We ran PET-OMat-S+D3(BJ) (machine-learned potential) on Al2SbAs (P-4m2) and found that its ΔE_mix vs. F-43m AlAs and F-43m AlSb is 29.21 meV/atom.